{"compound": "HfZrO4", "space_group": "Pc, monoclinic", "system": "La on the Zr site (La(Zr)), polar orthorhombic phase, Hf and Zr in alternate (001) planes, charge +1, spin 1, about C1 symmetry, nucleus: Hf with 7 O at 2.02 to 2.27 Å, 8.31 Å from the atom with the most spin", "method": "PBEsol on HSE06 geometries", "remark": "a lower, rearranged state exists; the defect's images may have set the spin's place", "net unpaired spin inside the atomic Voronoi polyhedron [electrons]": 0.007}
{"compound": "the reaction SiIOC(CH3)(CHC(CH3)(O))* → acac* + SiI* on Ni/Si-terminated NiSi(010) (axes b < a < c)", "system": "acac: acetylacetonate", "method": "harmonic transition-state theory on rev-vdW-DF2", "remark": "this method missed its lab check on barriers", "log10 of the forward rate constant in s⁻¹ at 200 °C": 12.3, "log10 of the forward rate constant in s⁻¹ at 300 °C": 12.4, "log10 of the forward rate constant in s⁻¹ at 400 °C": 12.4, "log10 of the reverse rate constant in s⁻¹ at 300 °C, per site at unit coverages": 9.6}
{"compound": "hydroxylated α-cristobalite SiO2(101) (single silanols, 4.9 OH/nm²)", "system": "reaction O-AlH2(NMe3)* + H2O → O-AlH(OH)(NMe3)* + H2 (co-reactant's ligand exchange; following O-H* + AlH3(NMe3) → O-AlH2(NMe3)* + H2; the grafted Al is bonded to one O of the surface), 1.63 nm² surface cell", "method": "HSE06-D3(BJ)//r²SCAN+rVV10", "remark": "not checked against measurements", "initial-state adsorption energy ΔE_ads (negative if energetically favourable) [eV]": -0.76, "energy of the separated products relative to the separated reactants [eV]": -1.38, "pre-desorption reaction energy E_rxn (vs. separated reactants) [eV]": -1.48, "desorption energy of the gaseous byproduct [eV]": 0.09}
{"compound": "Pca2₁ Hf0.5Zr0.5O2 with 6.25% Al on cation sites and 3.12% Cl on anion sites", "system": "fully relaxed Hf15Zr15Al2O62Cl2 supercell, one special quasi-random structure", "method": "r²SCAN+rVV10", "remark": "not checked against measurements; uncertain, as one strain is very soft", "Hill bulk modulus, BH [GPa]": 183, "arithmetic mean of the Voigt and Reuss shear moduli [GPa]": 98}
{"compound": "OH adsorbed on the Pt(111)(2×2)-O surface with O in fcc hollows at 1/4 ML", "system": "molecular adsorption, coverage 0.94 nm⁻²", "method": "rev-vdW-DF2", "remark": "not checked against measurements", "adsorption energy (negative if bound) [eV]": -2.35}
{"compound": "Al3Nb", "space_group": "I4/mmm", "system": "interstitial O next to a vacancy of Nb, D022 structure", "method": "DFT-r2SCAN", "remark": "not checked against measurements", "ΔEf relative to the most stable O site (Al-rich limit set by E_f = 0 for a native defect) [eV]": 0.00, "ΔEf relative to the most stable O site (Nb-rich limit set by E_f = 0 for a native defect) [eV]": 1.33, "E_f − E_f,min for O sites at mid-range chemical potentials [eV]": 0.00}
{"compound": "Cl diffusion along the Σ3 (110) twist grain boundary in bcc Mo", "method": "RPBE", "remark": "the same calculation in r2SCAN missed its lab check", "substitutional chlorine energy relative to the most stable chlorine state there [eV]": 0.00, "energy of the Cl_Mo–v_Mo pair above the most favourable Cl configuration there [eV]": 1.30, "energy of interstitial or interstitialcy Cl above the most favourable Cl configuration there [eV]": 1.40}
{"compound": "β-Ga2O3 (C2/m) with Mn on 4.17% of the Ga sites (1.6×10²¹ cm⁻³)", "system": "periodic array of neutral dopants, site beside 6 O, at the undoped r2SCAN lattice, site symmetry m, no spin-orbit coupling", "method": "DFT-r2SCAN", "remark": "not checked against measurements; another form is close in energy, and other methods may prefer it", "theoretical Ē(second-lowest majority-spin Mn d gap level) − E_VBM [eV]": 2.69, "theoretical bottom of the second-lowest majority-spin Mn d level in the gap (above the valence band edge) [eV]": 2.61, "theoretical top of the second-lowest majority-spin Mn d level in the gap (above the valence band edge) [eV]": 2.75, "filling of the second-lowest spin-majority Mn d state in the bandgap [%]": 0.0, "share on Mn of the second-lowest majority-spin Mn d level in the gap [%]": 65}